compound, space group, method, result
trigonal Li2CuAu3Sn2, P3m1, r2SCAN meta-GGA, cell volume per atom 18.0 Å³/atom
trigonal SrSiH8, P-31c, DFT (PBE), density 2.09 g cm⁻³; formation energy ΔE_cp relative to the most competing phases 32 meV per atom; cohesive energy per atom 2.56 eV per atom
Mn2Ga5, P4/mbm, DFT (PBE), heat of formation -0.11 eV per atom
tetragonal Cs2AgAsCl6, P4mm, HSE06 hybrid DFT, calculated E_g (direct) 1.19 eV